Simulation summary

Within r2SCAN+rVV10 on rev-vdW-DF2 geometries, an ordered monolayer of the phosphonic acid C12H24F3O3P (R-PO(OH)2 → RPO3H* + ½ H2, R = 12,12,12-trifluorododecyl) on bare Pt(111) surface (remark: not checked against measurements; a small difference, which magnifies errors) is found to have a differential reaction energy per molecule from 3.75 to 4.28 molecules/nm² (negative = favorable) of -1.9 eV.
Within optB88-vdW on rev-vdW-DF2 geometries, an ordered monolayer of the thiol C18H38S (R-SH → RS* + ½ H2, R = octadecyl) on bare Cu(110) surface (remark: not checked against measurements; without the metal adatoms that real thiolates bind; a thicker slab binds a little more weakly; a small difference, which magnifies errors) is found to have a differential reaction energy per molecule from 3.72 to 4.46 molecules/nm² (negative = favorable) of -3.8 eV and a differential reaction energy per molecule from 4.46 to 5.58 molecules/nm² (negative = favorable) of -3.0 eV.
Within BEEF-vdW on rev-vdW-DF2 geometries, an ordered monolayer of the phosphonic acid C2H7O3P (R-PO(OH)2 → RPO3H* + H*, R = ethyl, H* on a surface anion) on bare wurtzite ZnO(10-10) (remark: not checked against measurements; a small difference, which magnifies errors; at one density or more, protons moved, so the layer isn't quite the equation's product) is found to have a differential reaction energy per molecule from 2.39 to 2.98 molecules/nm² (negative = favorable) of -2.9 eV.
Within r2SCAN+rVV10 on rev-vdW-DF2 geometries, an ordered monolayer of the amine C8H19N (R-NH2 → RNH2*, R = octyl) on bare Ta(110) (remark: not checked against measurements; a small difference, which magnifies errors) is found to have a differential reaction energy per molecule from 3.72 to 4.35 molecules/nm² (negative = favorable) of -1.1 eV and a differential reaction energy per molecule from 4.35 to 5.21 molecules/nm² (negative = favorable) of -1.2 eV.